{"compound": "tetragonal Ag2BeSiS4", "space_group": "I-4", "system": "Ga_Si defect, 1 in 5", "method": "DFT-HSE06", "calculated widest gap near the Fermi level [eV]": 3.317, "calculated gap between filled and empty levels [eV]": 0.000}
{"compound": "tetragonal Ni2PdFe2Mn", "space_group": "P4mm", "method": "DFT-PBEsol", "volume [Å³/atom]": 11.9}
{"compound": "tetragonal HfO2", "space_group": "P42/nmc", "method": "DFT (LDA)", "calculated widest gap near the Fermi level [eV]": 4.518, "calculated gap between filled and empty levels [eV]": 4.518, "lab value": "HfO2 (phase not stated): band gap = 5.68 eV (approximate value)"}
{"compound": "tetragonal Mg2SiTe4", "space_group": "I-42m", "system": "Sb_Te defect, 1 in 20", "method": "DFT-r2SCAN", "substitution energy [eV]": 1.59}
{"compound": "monoclinic GeSiO4", "space_group": "P21/c", "method": "SCAN", "remark": "doubtful: it includes the strain energy of another functional's geometry", "formation energy [eV/atom]": -2.39}
{"compound": "wurtzite AlN", "system": "Mn_Al defect, 1 in 36", "method": "DFT-r2SCAN", "net spin moment of the cell [μB]": 4, "largest spin moment on one atom [μB]": 3.297}
{"compound": "orthorhombic SiGe", "space_group": "Pmma", "system": "(0 0 1) surface plane, 16.6 Å film, hydrogen-capped", "method": "HSEsol+SOC", "calculated band gap [eV]": 1.30, "lab value": "Si0.5Ge0.5 (alloy, amorphous): optical gap = 1.43 eV (film, hydrogenated a-Si,Ge:H, about 50 at.% Ge, magnetron sputtered, Tauc plot)"}
{"compound": "triclinic AsNbO4", "space_group": "P-1", "system": "sheet, 2 layers", "method": "HISS+SOC", "calculated band gap [eV]": 4.73}
{"compound": "cubic RhCr2", "space_group": "Fd-3m", "system": "vanadium at the Cr position, 1 in 16", "method": "PET-OMat-S (machine-learned potential)", "substitution energy [eV]": -0.38}
{"compound": "Fr2NaAsBr6", "space_group": "Fm-3m", "system": "(110) surface, 7.8 Å film", "method": "DFT-PBEsol", "calculated smallest direct gap [eV]": 2.977}
{"compound": "tetragonal Cr8V", "space_group": "I4/mmm", "system": "(1 0 0) surface plane, 17.0 Å film", "method": "DFT-r2SCAN", "mean distance to the nearest neighbour [Å]": 2.397, "distance between the film's outermost nuclei [Å]": 15.67}
{"compound": "trigonal GaSrSiH", "space_group": "P3m1", "system": "Al_Ga defect, 1 in 9", "method": "DFT-PBEsol", "substitution energy [eV]": 0.01}
{"compound": "monoclinic Ge7S2Se3Te2", "space_group": "Cm", "method": "DFT-HSE06", "calculated widest gap near the Fermi level [eV]": 0.460, "calculated gap between filled and empty levels [eV]": 0.460}
{"compound": "monoclinic RuO2", "space_group": "C2/m", "system": "(1 0 0) surface plane, 6.9 Å film", "method": "DFT-HSE06", "work function [eV]": 5.95, "lab value": "RuO2 (P42/mnm): work function = 5 eV"}
{"compound": "monoclinic GaMg2Ca3", "space_group": "C2/m", "system": "Al_Ga defect, 1 in 6", "method": "DFT (LDA)", "density of states within about 0.4 eV of the Fermi level [states/eV per atom]": 0.711}
{"compound": "tetragonal Ag4SiO4", "space_group": "P42/n", "system": "Cr_Si defect, 1 in 4", "method": "DFT-HSE06", "substitution energy [eV]": 3.31}